We ran GGA-PBEsol on vacancy-compensated Sc-doped Pca2₁ ZrO2, Sc on 6.25% of cation sites and vacancies on 1.56% of O sites ((001) epitaxial film, biaxial strain of 0%, alloy modelled by one Zr30Sc2O63 SQS, spatially uniform switching via a tetragonal structure) (remark: not checked against measurements) and found that its energy barrier for polarization reversal is 32.1 meV per formula unit, its end-point energy difference of the switching path (final minus initial) at fixed dopant arrangement is 4.2 meV per formula unit and its switched charge density along c divided by two (Ps) is 50.3 μC/cm2. We ran HSE06 on r2SCAN geometries on an O atom (neighbours Zn at 2.01 Å (which has 4 O), In at 2.12 Å (3 O), In at 2.16 Å (5 O), In at 2.34 Å (6 O); 2.65 Å from the defect) at an O vacancy holding two H (charge 0; as two H on metals; the missing O was bonded to 3 In and 1 Ga; nearest metals Ga at 1.9 Å, In at 2.3 Å, In at 2.3 Å, In at 2.4 Å and In at 3.5 Å) in In-Ga-Zn oxide (amorphous, 5:1:3 metal atomic ratio) (remark: such values missed their lab check; a learned potential made the glass) and found that its ¹⁷O QCC (C_Q) is 3.36 MHz and its asymmetry parameter of the nuclear quadrupole interaction is 0.01. When Ge on Rh's site in Rh (space group Fm-3m) is calculated with GGA-PBEsol (remark: this method missed its lab check), the hydrostatic strain-induced shift in formation energy at ΔV/V = -1.5% is 11 meV, the hydrostatic strain-induced shift in formation energy at ΔV/V = +1.5% is -14 meV, the change in defect formation energy at -2% biaxial strain in the (111) plane is -6 meV, the change in defect formation energy at +2% biaxial strain in the (111) plane is -56 meV, the formation energy relative to the unstrained crystal at -1% strain under [100] uniaxial stress is -1 meV and the formation energy relative to the unstrained crystal at +1% strain under [100] uniaxial stress is -7 meV. We ran TASK on O vacancy near the amorphous SiO2/amorphous InGaZnO4 interface (distance to interface 2 = 4.3 Å, in a-SiO2, Si coordination number 2) (remark: one site in one model; one charge is only metastable; includes a wider rearrangement of the stack; not converged with the cell's size; the same calculation in HSE06 missed its lab check) and found that its thermodynamic transition level ε(+2/+1) relative to the valence band maximum of amorphous InGaZnO4 is 3.93 eV. When the reaction Mo(acac)3(g) + 6 O3(g) → Mo(s) + 9 CO2(g) + 6 CO(g) + 21/2 H2(g) (acac: acetylacetonate) is calculated with RPBE//rev-vdW-DF2 (remark: this method missed its lab check, putting depositions too far uphill), the ΔE_elec of reaction is -35.21 eV, the ΔG at 200 °C with each gas at 1 bar is -49.29 eV, the ΔG at 300 °C with each gas at 1 bar is -51.77 eV and the ΔG at 400 °C with each gas at 1 bar is -54.26 eV. We ran r2SCAN on r2SCAN+rVV10 geometries on a C atom (bonded to 3 H and C; one of 2 alike) of intact adsorbed AlMe2(OiPr) on α-quartz SiO2(0001) with a geminal silanol surface concentration of 9.7 × 10¹⁴ cm⁻² (surface concentration Γ = 0.70 nm⁻²) and found that its net Bader charge of the carbon atom in the ground state is 0.00 e, its Bader charge on C in the core-hole state, including the charge of the hole is -1.11 e, its Bader electrons gained by the adsorbate upon core-hole creation (overestimates the charge transfer) is 0.06 and its spread of the C 1s initial-state shifts across like atoms (highest minus lowest) is 0.13 eV. When gaseous ReF5⁺ (doublet, cation of: rhenium pentafluoride) is calculated with ωB97X-D3(BJ), the net Hirshfeld charge on the Re atom is 1.20 e, the least positive Hirshfeld charge at a single F center is -0.09 e, the most positive F net atomic charge by Hirshfeld partitioning is 0.01 e, the Hirshfeld spin population on the Re atom is 0.72, the lowest spin population on an individual fluorine atom from Hirshfeld analysis is -0.01 and the maximum Hirshfeld Nα − Nβ on one F atom is 0.10. When the reaction Si-H* + MoO2Cl2 → Si-Cl* + MoHO2Cl at a full inhibitor layer of butylphosphonic acid (bound by BuPO3H2 + H* → PC4H10O3* + H2; 5.1 per nm²), less one molecule per cell, on Si(100)-(2×1), with one H on each dimer atom (1.18 nm² cell) is calculated with rev-vdW-DF2//r2SCAN+rVV10 (remark: not checked against measurements), the E(adsorbed products) − E(separated reactants) is -0.07 eV and the energy of the separated products relative to the separated reactants is 0.98 eV. When substitutional O on the Te site at the (111) intrinsic stacking fault in cubic ZnTe (zinc telluride) (space group F-43m, No. 216) (defect charge of 0) is calculated with r²SCAN, the Bader charge of O at the site nearest the fault plane is -1.25 e, the d_min(O–X) at the site nearest the fault plane, X = any neighboring atom is 1.946 angstrom, the Bader charge of O far from the fault is -1.25 e, the distance between O and its closest neighboring atom, far from the fault is 1.948 angstrom and the relaxation volume at a bulk-like site far from the fault plane is -27.2 Å³. We ran HSE06 on r2SCAN geometries on an extra In atom in amorphous sp²-bonded BN (Fermi level at mid-gap) (remark: not checked against measurements; the glass is a bond-switching model) and found that its thermodynamically stable charge state is 1 e. When wurtzite GaN co-doped with Be (8.33% of cation sites) and Ti (8.33% of cation sites) (fully relaxed, single Ga40Be4Ti4N48 SQS) is calculated with HSE (remark: not checked against measurements), the static dielectric constant in the c-plane, strain-clamped is 10.17 and the static k value along c at fixed strain is 12.00. When an O atom (bonded to 3 Ga; 3.82 Å from the defect) at an O vacancy (charge 0; the missing O was bonded to 2 In and 1 Zn; nearest metals In at 1.8 Å, In at 1.8 Å, Zn at 2.9 Å, Zn at 3.4 Å and Ga at 3.6 Å) in InGaZnO4 with an amorphous structure is calculated with HSE06 on r2SCAN geometries (remark: such values missed their lab check; a learned potential made the glass), the ¹⁷O QCC (C_Q) is 6.07 MHz.